{"formula": "MgTiO3 (magnesium titanium trioxide)", "sg": "R3m, #160", "xc": "LDA (VWN)", "calculated band-gap energy [eV]": 2.17, "experiment": "MgTiO3 (R-3): band gap 3.7 eV (298 K)"}